In experiments on Pb2O3 (monoclinic, P21/c), the density is 10.05 g/cm³. Pb2O3 in R-3 was studied in r²SCAN, where its density ρ equals 8.61 g/cm3 and its cohesive energy equals 3.91 eV/atom.

Ga3SbAs2 in Cmc21 was studied in r²SCAN, where its density ρ equals 5.38 g/cm3, its formation energy with respect to competing phases equals 40 meV atom⁻¹ and its cohesive energy equals 3.13 eV/atom.

Ta₁₁W₅Sn in P4/nmm, #129 (nonmagnetic calculation) was studied in r2SCAN+rVV10, where its density ρ equals 16.79 g/cm3, its cohesive energy equals 8.11 eV/atom and its Fermi-level density of states equals 0.94 per eV per atom.

ordered Ge₀.₂₅Si₀.₇₅C in P4̄3m, #215 was studied in r2SCAN+rVV10, where its density ρ equals 3.99 g/cm3, its formation energy with respect to competing phases equals 90 meV atom⁻¹ and its cohesive energy equals 6.32 eV/atom.

Ti₁₃Se₁₂S₁₄ in P3̄m1, #164 was studied in r2SCAN+rVV10, where its density ρ equals 4.21 g/cm3, its formation energy with respect to competing phases equals 38 meV atom⁻¹, its cohesive energy equals 4.96 eV/atom and its Fermi-level density of states equals 0.25 per eV per atom.

Within r²SCAN, ordered Hg₀.₅Zn₀.₅O in R3̄m, #166 is found to have a density ρ of 9.20 g/cm3, a formation energy with respect to competing phases of 58 meV atom⁻¹ and a cohesive energy of 2.87 eV/atom.

Within r²SCAN, SrLa₂W₂ReN₉ in P1̄, #2 is found to have a density ρ of 6.53 g/cm3 and a formation energy with respect to competing phases of 30 meV atom⁻¹.

Within r2SCAN+rVV10, ordered Sn₀.₁₂₅Ge₀.₅Si₀.₃₇₅ in Amm2, #38 is found to have a density ρ of 4.49 g/cm3, a formation energy with respect to competing phases of 62 meV atom⁻¹ and a cohesive energy of 4.21 eV/atom.

Within r²SCAN, HfWC₂ in P6₃/mmc, #194 is found to have a density ρ of 14.35 g/cm3, a formation energy with respect to competing phases of 17 meV atom⁻¹, a cohesive energy of 8.03 eV/atom and a Fermi-level density of states of 0.02 per eV per atom.

Within r2SCAN+rVV10, KAg2VO4 in I4/mcm is found to have a density ρ of 4.50 g/cm3, a formation energy with respect to competing phases of 67 meV atom⁻¹ and a cohesive energy of 4.54 eV/atom.

Mn3Pd6Pb in P4/mmm was studied in r²SCAN, where its density ρ equals 10.75 g/cm3, its formation energy with respect to competing phases equals 4 meV atom⁻¹, its cohesive energy equals 4.16 eV/atom and its Fermi-level density of states equals 0.21 per eV per atom.

Within r²SCAN, UAl₂₆B₅₄ in P6/mmm, #191 is found to have a density ρ of 3.60 g/cm3, a cohesive energy of 5.38 eV/atom and a Fermi-level density of states of 0.179 per eV per atom.